Computed values

r2SCAN meta-GGA gives Ga-site Sn at a perfect 60° dislocation with Ga core in GaAs (gallium arsenide) (F-43m) (Burgers vector 1/2⟨110⟩, line along ⟨110⟩, glide plane (111), core structure: glide set, with a 5/7 ring and a single period, one defect per 16.0 Å of line) a nearest-neighbour distance of Sn in the bulk, charge state +1 of 2.60 Å and a Löwdin charge of Sn in the bulk, charge state +1 of 0.50 e.